| Formula | Symmetry | Case | Method | Result |
|---|---|---|---|---|
| Lu4RhI5 | C2/m | - | r²SCAN+rVV10 | spectral width of the hyperbolic region 0.67 eV; CIELAB chroma 2; CIE L* 56; a* value -1; CIELAB b* -1; flat-surface solar absorptance 73 % |
| rhombohedral Tl2Pd3Se2 | R-3m | species: Se | r²SCAN | energy cost of selenium loss to the elemental solid 0.71 eV per Se atom; first-stage gravimetric selenium release capacity 17.8 % |